Simulation summary

| compound | symmetry | system | theory | remark | result |
|---|---|---|---|---|---|
| MnCo3Ga2 | P-3m1 | - | MACE-MPA-0 (machine-learned potential) | without LO-TO splitting | ω_max(Γ) 249 cm-1 |
| orthorhombic Sn3Pb3C4Ge2 | Pmm2, #25 | -3% uniaxial deformation along [100] | GGA-PBEsol | - | volume per atom 20.8 Å3/atom |
| cubic Rb4MoS4 | P-43m, #215 | - | GGA-PBEsol | - | lattice parameter along the a axis 6.605 Å; crystal density 3.261 g/cc; average nearest-neighbor distance 2.752 Å |
| monoclinic BaVMnP2 | C2, #5 | - | GGA-PBEsol | - | formation energy from the elements -0.85 eV per atom |
| RuNi2Pt2Pd | P4/mmm | +2% biaxial strain in the (001) plane | r²SCAN | doubtful | net spin moment 0.23 Bohr magnetons per atom |
| La2PdPtGe2N2 | P-4m2 | -1.6% uniaxial strain along [110] | r²SCAN | - | volume per atom 17.5 Å3/atom |
| trigonal B6PAs3Sb2 | P3m1, #156 | - | GGA-PBEsol | - | calculated Eg^dir 1.078 eV |
| Li2CuSbS4 | Pc | - | r²SCAN | - | calculated electronic band gap 1.26 eV |
| Sc4RuCo | P4/mmm | +1.5% biaxial strain in the (001) plane, other dimensions held | GGA-PBEsol | - | average DOS within approximately ±0.2 eV of the Fermi level 0.717 states/eV per atom; spin polarisation in the vicinity of the Fermi level -0.63 %; largest on-site spin moment 0.723 Bohr magnetons; energy relative to the unstrained structure 5.726 meV per atom; average in-plane normal stress (+ tensile, − compressive) 3.350 GPa |
| tetragonal CaTiN2 | I-42d, #122 | - | MACE-MPA-0 (machine-learned potential) | - | formation energy from the elements -1.39 eV per atom |
| orthorhombic Mn2Fe2CoNi3 | Fmmm, #69 | - | PET-OMat-S (machine-learned potential) | doubtful: the cells may differ in a second way, such as a distortion that only some of them made, so their differences needn't come from the stated change | volume per atom 10.9 Å3/atom |
| gamma-Cu3Sn | Fm-3m | - | SCAN | - | average DOS within approximately ±0.2 eV of the Fermi level 0.198 states/eV per atom; Fermi velocity averaged over the Fermi surface 13.11 10⁵ m/s |
| cubic MnRhAgSn | F-43m, #216 | - | r²SCAN | - | formation energy from the elements -0.20 eV per atom |
| orthorhombic MgHg3Se2Te2 | Cmm2, #35 | lattice fixed to that of MgCd3Se2Te2 | r²SCAN | - | calculated Eg^dir 0.284 eV |
| cubic Rb3SbBr6 | Fm-3m, #225 | under 3 GPa pressure | r²SCAN | - | volume per atom 37.3 Å3/atom |
| tetragonal CsRbMg2Bi2 | P4mm, #99 | - | WC | - | calculated electronic band gap 0.45 eV |
| orthorhombic NbTa5Mo6 | Immm, #71 | shear strain of +5.4% between the [001] and [010] directions | HSE06 | - | average DOS within approximately ±0.4 eV of the Fermi level 0.619 states/eV per atom |
| triclinic C10H7N3 | P-1, #2 | (010) in-plane biaxial strain of +2.4%, no out-of-plane cell relaxation | HSE06+D3(BJ) | - | calculated electronic band gap 3.10 eV |
| monoclinic ZrTaSnS6 | Cm, #8 | (001) biaxial strain, ε = -1% | r2SCAN+D3(BJ) | - | lattice parameter along the a axis 13.14 Å; b-axis lattice constant 3.522 Å; c-axis length 8.672 Å; crystal density 4.973 g/cc; average nearest-neighbor distance 2.493 Å; shortest Sn nearest-neighbour distance 2.547 Å |
| monoclinic Cu2ZnGeS2Te2 | C2, #5 | (001) biaxial strain, ε = -1.2% | GGA-PBEsol | doubtful: the gap is so narrow that the bands may be crossed or inverted | calculated Eg^dir 0.167 eV |
| hexagonal tin carbide | P63mc, #186 | -1.6% uniaxial deformation along [11-20] | LDA | - | volume per atom 15.7 Å3/atom |
| monoclinic SrCaNi4F12 | C2/m, #12 | (001) in-plane biaxial strain of +2%, no out-of-plane cell relaxation | HSE06 | - | calculated electronic band gap 6.29 eV |
| rhombohedral KB2BiO6 | R-3, #148 | - | SCAN | - | calculated Eg^dir 2.824 eV |
| Sc4Sb3Se | Cmmm | +1% biaxial strain in the (001) plane, other dimensions held | PET-OMAD-S (machine-learned potential) | - | energy relative to the unstrained structure 2.348 meV per atom; average in-plane normal stress (+ tensile, − compressive) 1.569 GPa |
| CrCo2Ge | P4/mmm | at 2 GPa | GGA-PBEsol | - | net spin moment 1.00 Bohr magnetons per atom |
| monoclinic Hg2Zn6SeSTe6 | Cm, #8 | - | SevenNet-l3i5 (machine-learned potential) | - | wavenumber of the lowest-lying optical phonon at the Brillouin zone centre (negative if imaginary) 24.18 cm-1 |
| cubic Mn3Sn | Fm-3m, #225 | -1.5% uniaxial deformation along [001] | r2SCAN+rVV10 | not the ground state | net spin moment 2.74 Bohr magnetons per atom |
| PtNi4 | I4/mmm | no spin | r²SCAN | - | average DOS within approximately ±0.4 eV of the Fermi level 1.900 states/eV per atom; total energy relative to the FM-initialised calculation 102.8 meV per Ni atom |
| TaRu2Al2Ge | I4/mmm | - | GGA-PBEsol | - | elastic stiffness constant C33 305.8 GPa; elastic stiffness constant C44 107.3 GPa; Poisson's ratio (Voigt–Reuss–Hill average) 0.288; longitudinal wave speed cL in a polycrystal 5.826 km/s; transverse elastic wave velocity in the polycrystal 3.176 km/s; Debye characteristic temperature from elastic data 436.0 K |
| Sr2TaNbN2O4 | P4cc | at 2.5 GPa | HSE06 | - | calculated Eg^dir 2.694 eV |
| monoclinic Sc4GeSe3 | P2/c, #13 | - | PET-MAD-S 1.6 (machine-learned potential) | - | volume per atom 20.7 Å3/atom |
| monoclinic Co4Cu3Al | Cm, #8 | - | MACE-MPA-0 (machine-learned potential) | - | formation energy from the elements -0.02 eV per atom |